Calculated properties

With HSE06, we obtain for an As vacancy plus F close to the interface between Al₂O₃ and the cation-terminated (001) face of In₀.₅Ga₀.₅As (d = 7.9 Å into In₀.₅Ga₀.₅As, measured from interface 1 (Al₂O₃ on the upper, cation-terminated (001) face of In₀.₅Ga₀.₅As)) (remark: one site in one model; not checked against measurements) a passivation reaction energy (negative if exothermic) exchanging atoms with F2 molecules (Fermi level at mid-gap of In0.5Ga0.5As) of -3.75 eV and a passivation reaction energy (negative if exothermic) from HF, releasing 1/2 H2 (Fermi level at mid-gap of In0.5Ga0.5As) of -0.84 eV. Calculations on F at an N vacancy near the interface of hexagonal BN with monolayer WSe₂ (1.9 Å into the h-BN from interface 1) with HSE06+D3(BJ) (remark: one site in one model; includes a wider rearrangement of the stack; its depth differs with its charge; not checked against measurements) yield a passivation reaction energy (negative if exothermic) exchanging atoms with F2 molecules (Fermi level at mid-gap of monolayer WSe2) of -4.46 eV and a passivation reaction energy (negative if exothermic) from HF, releasing 1/2 H2 (Fermi level at mid-gap of monolayer WSe2) of -1.55 eV. With HSE06, we obtain for N replacing O, plus added F, near the interface of an amorphous SiO₂ layer on amorphous InGaZnO₄ (within non-crystalline InGaZnO₄, 6.5 Å from interface no. 1) (remark: one site in one model; includes a wider rearrangement of the stack; a lower state of another sort isn't counted; an unsure charge correction; not checked against measurements) a passivation reaction energy (negative if exothermic) exchanging atoms with F2 molecules (Fermi level at mid-gap of amorphous InGaZnO4) of -2.03 eV and a passivation reaction energy (negative if exothermic) from HF, releasing 1/2 H2 (Fermi level at mid-gap of amorphous InGaZnO4) of 0.87 eV. Calculations on V_O+F near the SiO₂-on-Si(001) interface (model 3) (within non-crystalline SiO₂, 0.4 Å from interface no. 1) with r2SCAN (remark: one site in one model; the passivant doesn't stay bonded at the defect; its rebonding leaves an atom further out short of a bond; its depth differs with its charge; not checked against measurements) yield a passivation reaction energy (negative if exothermic) exchanging atoms with F2 molecules (Fermi level at mid-gap of Si) of -3.90 eV and a passivation reaction energy (negative if exothermic) from HF, releasing 1/2 H2 (Fermi level at mid-gap of Si) of -1.08 eV. With HSE06, we obtain for an O vacancy with added F near the interface of SiO2 on Si0.75Ge0.25(001) strained to Si (0.4 Å into the amorphous SiO2 from interface 1) (remark: one site in one model; not checked against measurements) a passivation reaction energy (negative if exothermic) exchanging atoms with F2 molecules (Fermi level at mid-gap of Si0.75Ge0.25) of -3.33 eV and a passivation reaction energy (negative if exothermic) from HF, releasing 1/2 H2 (Fermi level at mid-gap of Si0.75Ge0.25) of -0.42 eV.